c-Si, $\mathrm{C_{Si}}$–$\mathrm{Al_{Si}}$, charge -1, C3v symmetry; RPBE at r²SCAN's lattice; average C–Si bond length (3 bonds of the defect C, 64-site supercell, single k-point): 1.984 angstrom; Al-C bond distance at the defect in the 64-site cell with one k-point: 2.096 angstrom
Ga$_2$O$_3$ in the amorphous phase, Ga atom (neighbours O at 1.89, 1.91, 1.97 and 2.07 Å; H at 1.60 Å; nearest metal Ga at 2.93 Å; 1.6 Å from the defect) at an O vacancy holding two H (charge 0; as two H on metals; the missing O was bonded to 3 Ga; nearest metals Ga at 1.7 Å, Ga at 1.9 Å, Ga at 2.1 Å, Ga at 2.9 Å and Ga at 3.2 Å); LAK ΔSCF on r²SCAN geometries (remark: not checked against measurements; a learned potential made the glass); XPS chemical shift ΔE$_b$ of the Ga 2p level relative to its mean in the defect-free film: 0.19 eV
hydroxylated alpha-Al$_2$O$_3$ (0001) surface with 15.3 bridging OH groups per square nanometre, reaction O-H* + O-MoCl4* → (O)2MoCl3* + HCl (later ligand exchange; following O-H* + MoCl5 → O-MoCl4* + HCl; the grafted Mo is bonded to one O of the surface), 1.37 nm² cell; HSE06-D3(BJ)//r²SCAN+rVV10 (remark: r2SCAN+rVV10 missed its lab check on barriers; other bonds change too); backward barrier from the adsorbed products: 1.18 eV
monoclinic HfO2 (P21/c), Tc on Hf's site, net spin 1 μB at charge -2 and 0 μB at charge -3; HSE (remark: one charge is never the lowest (negative U); a lower electronic state was found; one vibration describes it poorly; such values missed their lab check); mean number of phonons emitted (Huang–Rhys factor) on relaxing in charge state -2 from the charge -3 geometry: 56; 1D effective phonon energy ħΩ, charge -2, -2/-3 CCD: 22 meV; mean number of phonons emitted (Huang–Rhys factor) on relaxing in charge state -3 from the charge -2 geometry: 47; 1D effective phonon energy ħΩ, charge -3, -2/-3 CCD: 24 meV
α-PbO$_2$-type TiO$_2$ co-doped with 2 Al on Ti sites and 2 Cl on O sites in 8 formula units, lowest arrangement found, stress-free, space group P-1; r²SCAN+rVV10 (remark: not checked against measurements; the α-PbO2-type cell is partly reconstructed; the α-PbO2-type cell's phonons weren't tested); min(a, b, c): 4.796 angstrom; intermediate lattice parameter: 4.950 angstrom; length of the longest cell axis: 5.503 angstrom; cell volume per formula unit: 32.27 Å^3; maximum atomic offset with respect to the ideal structure: 0.62 angstrom
non-crystalline In–Ga–Zn oxide with [In]:[Ga]:[Zn] = 4:2:3, 24 Zn atoms, defect-free, quenched sample 1; r²SCAN with semicore states (remark: such values missed their lab check; a learned potential made the glass); ⁶⁷Zn C_Q magnitude averaged over all sites: 20.0 MHz; mean zinc-67 quadrupolar coupling magnitude C_Q for the 18 atoms with 4 oxygen nearest neighbours: 20.0 MHz; mean zinc-67 quadrupolar coupling magnitude C_Q for the 5 atoms with 5 oxygen nearest neighbours: 13.8 MHz
OH-terminated amorphous InGaZnO$_4$ (6.9 OH nm⁻²), Si atom (bonded to 4 O, and to O of the surface) of intact adsorbed Si(OEt)4, coverage 0.86 per nm²; HSE06 ΔSCF on r²SCAN+rVV10 geometries (remark: its lab check passed, but had no case like this; one small patch, and a learned potential made the glass; the surface is metastable, as it has a lower form; partly dissociated, with a bond stretched by over 18%; a bond of the surface opens); Si 2p3/2 XPS binding energy referred to the vacuum level of the surface before adsorption and calibrated to a single measured peak: 106.92 eV
amorphous Si3N4 with 4.3 NH2 and 4.3 NH per nm², (ethylcyclopentadienyl)(pyrrolyl)ruthenium adsorbed on a full inhibitor layer of acetylacetone (enol) (bound by Hacac + NH2* → C5H7O2* + NH3; 3.4 per nm²), less one molecule per cell,, 1.16 nm² cell; ωB97M-V//r²SCAN+rVV10 (remark: not checked against measurements; one patch of a glass that a learned potential made; the slab has a lower form); adsorption energy for molecular (undissociated) adsorption, negative if favourable: -1.01 eV